Task: estimate the PBE0-D3(BJ)/SMD//B3LYP-D4 result for the reaction of the SiO$_{2}$ model cluster Si(OH)$_{2}$F-OSi(OH)$_{3}$ with OH⁻ and N(CH$_{3}$)$_{4}$⁺ in water that breaks the Si–O bond (3 further explicit waters, etchant at 1 mol/L, its parts already together, associative path) (remark: this method missed its lab check).
Answer: Δ‡G at 25 °C (greatest increase from the reactants or any preceding local minimum) 49.3 kJ mol⁻¹ and log10 of the Eyring rate constant per bond (s⁻¹) at 25 °C and 1 M preassociated etchant 4.2

Task: estimate the r2SCAN molecular dynamics result for one impact of a neutral 25 eV Ar atom on rearranged form of amorphous SiO2 with F (incident along the normal, aimed at a point 0.1 Å from the middle of the widest gap between the top atoms, on a line that passes 1.84 Å from F 0.5 Å below the top and 1.56 Å from O 1.2 Å below the top, slab at 0 K, at the moment of the greatest force on the projectile) (remark: one trajectory, not a mean; a learned potential made the glass).
Answer: force experienced by the projectile 20.0 eV/Å, projectile–O nearest-neighbor distance 1.73 Å and depth of the projectile relative to the highest host atom (positive below, negative above) 2.69 Å

Task: estimate the r2SCAN result for an In atom (bonded to 4 O; to 5 O without the defect; 2.79 Å from the defect) at an O vacancy holding two H (charge 0; as two H on metals; the missing O was bonded to 3 In and 1 Ga; nearest metals Ga at 1.9 Å, In at 2.3 Å, In at 2.4 Å, In at 2.8 Å and In at 3.6 Å) in InGaZnO$_{4}$ (amorphous, low density, 5.53 g/cm³) (remark: such values missed their lab check, which had only other elements; a learned potential made the glass; includes a lasting rearrangement of the glass).
Answer: QCC C_Q for In-115 -218 MHz and quadrupolar asymmetry 0.71

Task: estimate the ωB97M(2)//PBE0-D3(BJ) result for the gas-phase reaction Y(OiPr)3 + NH3 → Y(NH2)(OiPr)2 + iPrOH (remark: not checked against measurements; the saddle lies below the separated products; the reactants first form a complex; the barrier from the reactants' complex may be much higher).
Answer: ΔH‡ (298 K), one step, relative to separated reactants -28.5 kJ mol⁻¹

Task: estimate the r2SCAN result for a Zn atom (bonded to 4 O; 2.59 Å from the defect) at interstitial H (charge -1; as a hydroxyl; nearest metals Zn at 2.6 Å, In at 2.7 Å, In at 2.7 Å, In at 2.8 Å and Zn at 3.0 Å) in amorphous phase of In-Ga-Zn-O with 2:1:2 cation stoichiometry (remark: such values missed their lab check; a learned potential made the glass; metals trap two of the electrons, and in HSE06 such forms are almost never as stable as charge +1; includes a lasting rearrangement of the glass).
Answer: ⁶⁷Zn quadrupolar coupling constant C_Q -18.7 MHz and quadrupolar asymmetry 0.59

Task: estimate the LAK on r2SCAN geometries result for an O atom (bonded to 1 In, 1 Ga and 1 Zn; 3.89 Å from the defect) at an O vacancy (charge +2; the missing O was bonded to 2 In, 1 Ga and 1 Zn; nearest metals In at 2.1 Å, Ga at 2.2 Å, Zn at 2.5 Å, Zn at 3.6 Å and In at 3.6 Å) in amorphous phase of In-Ga-Zn-O with 1:3:2 cation stoichiometry (remark: such values missed their lab check; a learned potential made the glass).
Answer: ¹⁷O NMR quadrupolar coupling parameter C_Q 4.72 MHz

Q: What does LDA give for Ti-doped monoclinic Hf$_{0.5}$Zr$_{0.5}$O$_{2}$ (P21/c) with 6.25% of cation sites substituted (clamped to the polar phase's (111) plane at -2% biaxial strain, in its own lowest orientation, one quasi-random Hf15Zr15Ti2O64 cell) (remark: not checked against measurements; the monoclinic phase is strongly distorted)?
A: The energy relative to the polar orthorhombic Pca2_1 film is 8.6 meV per formula unit.

Q: What does PBE0-D3(BJ) on r2SCAN+rVV10 geometries give for the reaction Hf-O + H2 → Hf-H + H-O of one molecule with one Hf-O bond in amorphous-phase HfSiO$_{4}$ (at one 2.07 Å bond picked as typical, with the attacked Hf bonded to 6 O, and the leaving O to 1 Si and 2 Hf at angles of 100° and 141° to the bond) (remark: barely checked against measurements; a learned potential made the glass; probably about 0.2 eV too low, to judge by coupled cluster on molecules; the search is unsure in glasses with a metal; the attacked bond doesn't fully break)?
A: The transition state energy E$_{TS}$ (referenced to the free gas and pristine glass) is 1.76 eV and the reaction barrier measured from the molecule's most stable state beside the bond is 1.62 eV.

Task: estimate the ωB97M-V//ωB97X-D3(BJ) result for the gas-phase dissociation CoBr(CO)2⁺ → Co(CO)2 + Br⁺ (remark: not checked against measurements; the double hybrid and the other functionals disagree).
Answer: ΔE of dissociation at 0 K 6.62 eV

Q: What does HSE06 give for one N atom replacing C in the vicinity of the SiO$_{2}$/4H-SiC(11-20) interface (2.4 Å into the 4H-SiC from interface 1) (remark: one site in one model; shallow levels aren't counted)?
A: The q(E$_{F}$ = E$_{VBM}$), 4H-SiC is 1 e and the stable defect charge in the n-type limit (E$_{F}$ = E$_{CBM}$) of 4H-SiC is -1 e.

Q: What does PBEsol give for perovskite CaTiO3 with 4 Hf for Ti in 8 formula units (one quasi-random cell, stress-free, space group P1, pseudocubic axes a ≤ b ≤ c, single domain at 0 K and fixed strain) (remark: the same calculation in r2SCAN+rVV10 missed its lab check; the cell is polar, so this may be a frozen ferroelectric's response; r2SCAN+rVV10 overestimates undoped CaTiO3's permittivity)?
A: The secant permittivity along a between ±1 MV/cm is 56.6, the change in a-axis polarization from 0 to 1 MV/cm for the field polarity with the smaller response is 4.83 μC/cm2, the energy-storage density W at E = 1 MV/cm (E ∥ a, stiffer sense) is 2.38 J/cm³, the ΔP$_{a}$ at E = 1 MV/cm (softer polarity) is 5.02 μC/cm2 and the stored energy density at 1 MV/cm along a (softer field polarity) is 2.49 J/cm³.

Task: estimate the harmonic transition-state theory on RPBE//rev-vdW-DF2 result for the reaction Co(tmeda)Cl* + Al(CH3)2Cl2* → Co(tmeda)(CH3)Cl* + Al(CH3)Cl2* on Al/Co-terminated CoAl(110) (tmeda: tetramethylethylenediamine) (remark: a bond is so stretched that an adsorbate may be little more than its pieces; a pose with a barely broken bond is lower; the barrier may be far too high, as the path may not begin at the reactant's lowest pose; only an estimate, as no saddle converged).
Answer: log10 of the forward rate constant in site⁻¹ s⁻¹ at 200 °C and unit coverages -18.5, log10 of the forward rate constant in site⁻¹ s⁻¹ at 300 °C and unit coverages -13.3 and log10 of the forward rate constant in site⁻¹ s⁻¹ at 400 °C and unit coverages -9.6

Task: estimate the ωB97M-V without VV10//ωB97X-D3(BJ) result for gaseous nPr (name: propyl radical).
Answer: permanent dipole moment (PDM) 0.35 D

Q: What does DD-PBE0 on HSE06 geometries give for the vacancy–vacancy complex ($\mathrm{V_{Ge}}$–$\mathrm{V_{Ge}}$) in Ge (at the measured lattice, charge -3, spin 1/2, about C1 symmetry, nucleus: Ge with 3 Ge at 2.49 to 2.53 Å, 4.29 Å from the atom with the most spin) (remark: probably depends on the cell's size; sensitive to the k-mesh; rough, as it's sensitive to the k-mesh; the isotropic part lacks core polarization)?
A: The isotropic hyperfine coupling A$_{iso}$ of the ⁷³Ge nucleus is 4.89 MHz and the anisotropic ⁷³Ge hyperfine coupling constant b (A∥ = a + 2b) is 0.35 MHz.

Q: What does r2SCAN give for a Zn atom (bonded to 3 O; to 4 O without the defect; 1.98 Å from the defect) at an O vacancy (charge 0; the missing O was bonded to 1 Ga and 2 Zn; nearest metals Ga at 1.5 Å, Zn at 1.6 Å, Zn at 2.0 Å, Zn at 3.5 Å and Zn at 3.6 Å) in amorphous phase of In-Ga-Zn-O with 1:1:2 cation stoichiometry (remark: not checked against measurements; a learned potential made the glass; with the core hole its sign may differ)?
A: The initial-state ΔBE(Zn 1s) vs. the Zn mean in the defect-free film is 0.39 eV and the initial-state Zn 1s core-level binding energy shift relative to the same atom in the defect-free structure is 0.94 eV.

Task: estimate the HSE06 result for cadmium-site chromium ($\mathrm{Cr_{Cd}}$) in wurtzite CdS (remark: less sure for a partly filled d or f shell; a charge may not be stable; this method missed its lab check).
Answer: (+/2+) level relative to the valence band maximum 0.03 eV and (+/2+) level's depth below the conduction band minimum 2.20 eV
In the lab, CdS (P63mc) shows a defect level below the conduction band of 1.5 eV (for Cr, donor, Cr2+(d4), approximate value) and a defect level below the conduction band of 1.5 eV (for Cr, donor, ionization of Cr2+, approximate).

Q: What does transition-state theory on ωB97M-V//PBE0-D3(BJ) give for the gas-phase reaction SeH(iBu) → SeH2 + Me2C=CH2 (remark: not checked against measurements)?
A: The log10 k∞ (s⁻¹) at 200 °C is -16.3, the log10 k∞ (s⁻¹) at 300 °C is -11.0 and the log10 k∞ (s⁻¹) at 400 °C is -7.2.

Q: What does B2GP-PLYP-D3(BJ)//ωB97X-D3(BJ) give for the gas-phase dissociative ionization e⁻ + SeBr(NH2) → Se(NH2) + Br⁺ + 2 e⁻ (remark: not checked against measurements)?
A: The 0 K thermochemical threshold energy is 13.71 eV.

Q: What does PBEsol give for Ni$_{4}$CaB (P6/mmm, hexagonal) (r2SCAN structure)?
A: The mean Fermi velocity v$_{F}$ is 3.36 ×10⁵ m/s.

Q: What does rev-vdW-DF2//r2SCAN+rVV10 give for the reaction SiH2Cl2(g) → SiH2Cl* + Cl* (dissociative adsorption) at the two atoms of one dimer (bare Si and bare Si) on Si(001)-(2×1) with spectator H adatoms and a single As atom buried directly below the reaction site (2.36 nm² cell) (remark: not checked against measurements)?
A: The adsorption energy of the reactant before it reacts (negative values mean binding) is -0.38 eV and the reaction energy from separated reactants to product is -1.48 eV.

Q: What does CCSD(T)//ωB97X-D3(BJ) give for the gas-phase electron-impact dissociative ionization CF3OCHF2 + e⁻ → CHF2⁺ + CF3O + 2e⁻ (parent molecule: difluoromethyl trifluoromethyl ether)?
A: The 0 K thermochemical threshold energy is 13.22 eV.

Q: What does LAK on r2SCAN geometries give for an H atom (neighbours Ga at 1.75 Å (which has 4 O), Zn at 1.85 Å (4 O), In at 2.04 Å (5 O); nearest O at 2.40 and 2.49 Å) at interstitial H (charge -1; as H on metal; nearest metals Ga at 1.8 Å, Zn at 1.9 Å, In at 2.0 Å, Ga at 3.3 Å and Zn at 3.7 Å) in amorphous phase of In-Ga-Zn-O with 2:2:1 cation stoichiometry (remark: such values missed their lab check, which had only other elements; a learned potential made the glass; usually not the lowest form at this charge)?
A: The ²H quadrupole coupling constant C_Q is -0.035 MHz and the quadrupolar asymmetry is 0.56.

Q: What does r2SCAN+rVV10 give for the reaction CHO2* + H* → H2 + CO2* at a full inhibitor layer of HCOOH (bound by HCOOH + NH2* → CHO2* + NH3; 4.3 per nm²) on amorphous Si$_{3}$N$_{4}$ surface with 4.3 NH$_{2}$ nm⁻² and 4.3 NH nm⁻² (1.16 nm² cell) (remark: one patch of a glass that a learned potential made; the slab has a lower form)?
A: The Bader charge on the reacting N atom in the transition state is -2.27 e and the Bader charge on the reacting C atom in the transition state is 2.28 e.

Q: What does PBE0-D3(BJ)/SMD//B3LYP-D4 give for Ge–Ge oxidation by H$_{2}$O$_{2}$(aq) in the GeH(GeH$_{3}$)F-GeH$_{3}$ cluster model of Ge (3 further explicit waters, etchant at 1 mol/L, multistep oxidation) (remark: this method missed its lab check; in ωB97M-V/SMD it lies below a neighboring minimum, so is no barrier from that side)?
A: The ΔG(separated reactants → TS1) for Ge-O formation with 2 H transfers at 25 °C is 64.6 kJ mol⁻¹.

Q: What does ωB97M-V//ωB97X-D3(BJ) give for the gas-phase dissociative electron attachment e⁻ + Ru(EtCp)(dmpd) → Ru(dmpd)⁻ + EtCp (dmpd: 2,4-dimethylpentadienyl) (remark: not checked against measurements)?
A: The 0 K thermochemical threshold energy is 4.91 eV.

Q: What does r2SCAN give for PdSi(010), MnP structure type, smooth bare surface (137 Å² surface cell) (remark: not checked against measurements)?
A: The fraction of reflected electrons with conserved in-plane wavevector is 1 and the probability of electron reflection into another band is 0.31.

Q: What does r2SCAN on HSE06 geometries give for interstitial N in monoclinic HfO2 (P21/c) (charge 0, spin 1/2, about C1 symmetry, nucleus: O with 4 Hf at 2.16 to 2.25 Å, 2.76 Å from the atom with the most spin)?
A: The oxygen-17 quadrupole coupling constant (QCC) is -0.78 MHz and the spin-up minus spin-down electron count in the atom's Voronoi cell is 0.030 electrons.

Q: What does HSE06 give for oxygen-site nitrogen ($\mathrm{N_{O}}$) in A-La$_{2}$O$_{3}$ (charge 0, spin 1/2, on the O site with 6 La at a mean 2.73 Å, about D3d symmetry, nucleus: La with 7 O at 2.36 to 2.74 Å, 4.78 Å from the atom with the most spin, mean of 6 alike) (remark: the isotropic part lacks core polarization)?
A: The isotropic part of the ¹³⁹La hyperfine tensor is 0.48 MHz and the anisotropic ¹³⁹La hyperfine coupling constant b (A∥ = a + 2b) is 0.21 MHz.

Task: estimate the harmonic transition-state theory on r2SCAN+rVV10//rev-vdW-DF2 result for SiH$_{3}$SiH$_{2}$* → SiH$_{3}$* + SiH$_{2}$* on Ru(10-15) (remark: the same calculation in rev-vdW-DF2 missed its lab check on barriers; a lower path, on which other bonds change too, may exist).
Answer: log10(k$_{rev}$/s⁻¹) at 300 °C, per site at unit coverages 3.8

Q: What does PBEsol give for a one-monolayer-thick NbOI$_{2}$ nanosheet adopting the NbOI$_{2}$ structure type (in a form with the cell's two metals shifted opposite ways, on its own relaxed lattice) (remark: not checked against measurements)?
A: The total energy with respect to the polar structure is 0.09 meV per 8-atom cell.

Q: What does r2SCAN-D4//ωB97X-D3(BJ) give for the ionizing collision of an electron with a free GeO$_{2}$ molecule producing GeO + O⁺ + 2e (remark: not checked against measurements)?
A: The 0 K thermochemical threshold energy is 16.84 eV.

Task: estimate the one-shot HSE06 on r2SCAN+rVV10 orbitals and geometries result for an isolated slab with 3 metal-atom layers built from bulk ferroelectric Pca21 Hf$_{0.5}$Zr$_{0.5}$O$_{2}$ in the (001) orientation (polar axis c, Hf and Zr in alternate planes, with 1 × (F⁻ added on the positive face and O replaced by F on the negative face) per 26 Å² cell) (remark: not checked against measurements; the k-mesh can miss a band edge).
Answer: ionization energy (IE) of the surface toward which the polarization points 6.82 eV, IP on the negative side of the polarization 8.16 eV, EA (positive polar face) 2.05 eV, electron affinity E$_{vac}$ − E$_{C}$ on the side with negative bound polarization charge 3.38 eV and calculated bandgap (counting any surface states) 4.8 eV